Within r2SCAN+rVV10, layered hexagonal AlN alloyed with Fe (16.7% of the cation sublattice), flat layers imposed (σ = 0, single SQS configuration, Al₄₀Fe₈N₄₈) (remark: an electronic state is unsure) is found to have an ECN of Al of 4.7, an average bond length of Al of 1.949 Å, an ECN of Fe of 4.8, an average bond length of Fe of 2.018 Å, an ECN of N of 4.7 and an average bond length of N of 1.959 Å.
gaseous MgH(iPr) (name: hydrido(isopropyl)magnesium) was studied in binary-encounter-Bethe (BEB) theory on G0W0 levels//ωB97X-D3(BJ) (remark: this method missed its lab check), where its peak value of the total electron ionisation cross-section Q_ion equals 13.1 Å².
The bound O–vacancy pair, with the vacancy on the Hf site, in hafnium diboride (HfB₂) (space group No. 191) (O adjacent to 1 B) was studied in r²SCAN (remark: not checked against measurements), where its vacancy trapping energy of interstitial oxygen neglecting zero-point energy (positive when trapping is favorable) equals 1.74 eV and its ZPE-corrected binding energy of interstitial oxygen to the vacancy (positive for attraction) equals 1.78 eV.
Within rev-vdW-DF2, the reaction NH₃* + Br* → NH₂* + HBr* on Mo/Si-terminated tetragonal MoSi₂(110) is found to have a d(N–H) at the transition state for the bond being cleaved of 1.71 Å, a d(H–Br) at the transition state for the incipient bond of 1.53 Å, an imaginary frequency of the transition state (magnitude, rigid slab) of 358 cm-1, a transition-state net Bader charge of the adsorbate of -0.67 e and a ZPE correction to Ea,fwd of -0.17 eV.
Within r2SCAN+rVV10//rev-vdW-DF2, N₂O* → NO* + N* on Mo(110) precovered with 10.7 O/nm² (periodic surface cell of 1.12 square nanometres) (remark: the same calculation in rev-vdW-DF2 missed its lab check on clean surfaces' barriers; the layer rearranges into a higher form than its reference, and a lower one may exist; an adsorbed state may be short-lived; it may split as it lands; the layer has a lower arrangement that the search missed; the barrier may be far too high, as the path may not begin at the reactant's lowest pose; the barrier may be far too high, as the top wasn't joined to the reactant; no saddle, as the path falls straight to the products) is found to have an Ea along the proposed path (from the adsorbed reactant) of 0.82 eV.
Within HISS, O-site N in amorphous Ga-Zn mixed oxide ([Ga]:[Zn] = 5:1) (at an O site with original Ga–O bond lengths of 1.84, 1.86 and 2.01 Å) (remark: a learned potential made the glass; not checked against measurements, and a related check on crystals missed; a single hole may be bound too weakly; one site in one model; may include the glass's own relaxation; includes a lasting rearrangement of the glass) is found to have an Ec − ε(+/0) of 2.56 eV and an ε(+/0) − Ev of 1.99 eV.
Within HISS, the vacancy next to a substitutional In impurity (V(Ge)–In(Ge)) in germanium (Ge) (total magnetization (μB): 0 for q = -1, 1 for q = -2) (remark: it has rearranged away from the named sites; the spin is unsure; such values missed their lab check) is found to have a spectral width of the emission at T = 0 K (e⁻ capture, initial q = -1) of 0.05 eV and a luminescence band width at 0 K for capture of a hole by the defect with charge -2 of 0.04 eV.
Within ωB97M-V/SMD//B3LYP-D4, the second transition state in the aqueous cleavage of the Si-Si bond of SiF3-Si(OH)3 (a cluster model of silicon) by F⁻ (3 further explicit waters, etchant at 1 mol/L, associative path; at this point: Si-O forms and H transfer) is found to have a Wiberg bond order (WBO) of the silicon–silicon bond to the leaving group of 0.73, an IAO-derived charge of the silicon center of 1.67 e, a net atomic charge of the leaving Si from IAO population analysis of 1.29 e and a WBI of the forming Si–O bond of 0.43.
An O atom (neighbours Ga at 1.84 Å (which has 4 O), Ga at 1.92 Å (5 O), In at 2.09 Å (3 O); 3.46 Å from the defect) at an O vacancy holding one H (charge 0; as H on metal; the missing O was bonded to 2 In and 1 Ga; nearest metals In at 1.7 Å, Ga at 2.0 Å, In at 2.2 Å, Zn at 3.8 Å and In at 3.9 Å) in amorphous phase of In-Ga-Zn-O with 2:1:1 cation stoichiometry was studied in r²SCAN (remark: a learned potential made the glass; it may ionize in a larger cell; this form is never the stable one in HSE06), where its s contribution to the local spin moment in the PAW sphere equals 0.004 electrons and its p-orbital spin population in the atom's PAW sphere equals 0.047 electrons.
Within G0W0@ωB97X-D3(BJ)//ωB97X-D3(BJ), gaseous HfF(OH)3 (name: fluorotrihydroxohafnium) (remark: not checked against measurements) is found to have an ionization energy of occupied level 1, counted from the highest, degenerate levels grouped of 11.7 eV, an ionization energy of occupied level 2, counted from the highest, degenerate levels grouped of 12.0 eV, an ionization energy of occupied level 3, counted from the highest, degenerate levels grouped of 12.2 eV, an ionization energy of occupied level 4, counted from the highest, degenerate levels grouped of 12.7 eV, an ionization energy of occupied level 5, counted from the highest, degenerate levels grouped of 14.3 eV and an ionization energy of occupied level 6, counted from the highest, degenerate levels grouped of 14.8 eV.
Within LDA, (Ca, Si)-codoped w-Al₀.₇₅Sc₀.₂₅N with Ca on 2.08% and Si on 2.08% of cation sites (zero stress, one Al₃₄Sc₁₂SiCaN₄₈ SQS supercell, coherent switching path through the planar layered-hexagonal structure) (remark: not checked against measurements) is found to have a polarization switching barrier of 91.4 meV per formula unit, an energy of the switched state referenced to the as-built state, dopants staying on the same sites of 11.1 meV per formula unit and a ferroelectric polarization Ps along c, half of the total reversal 2P_s of 117.1 μC/cm².
the reaction CHCCHCCHO* + O* → CHCCHCCO* + OH* on the Rh(100) surface was studied in optB88-vdW//rev-vdW-DF2 (remark: not checked against measurements), where its ΔE_rxn (species adsorbed separately) equals -0.05 eV.